DFT results

GeNiTi (Pnma), (001) facet, 14.1 Å film
functional: vdW-DF-C09
work function: 3.7 eV

fluorite-type CoSi2 (Fm-3m), (111) surface, 18.6 Å film
functional: DFT (PBE)
work function: 5.1 eV
lab value: CoSi2 (Fm-3m): work function 4.4 eV

Mg2ZnPd (Fm-3m), (110) surface, 11.4 Å film
functional: DFT (PBE)
work function: 4.0 eV

NiPt (P-6m2), (11-20) facet, 6.8 Å film
functional: DFT (PBE)
work function: 4.9 eV

Hf2SSe2Te, substitutional Nb on the Hf site (next to 2 S, 2 Se and 2 Te) in a sheet, 25% Nb
functional: r2SCAN+rVV10
remark: doubtful
work function: 5.0 eV

RuIrO4 (P-421m), (100) surface, 6.7 Å film
functional: DFT (PBEsol)
work function: 5.8 eV

AlPt (P4/mmm), (110) facet, 6.8 Å film
functional: DFT (PBE)
work function: 4.7 eV

NbSSe (R3m), 2D sheet, 3 layers
functional: DFT-LDA
remark: doubtful
work function: 6.0 eV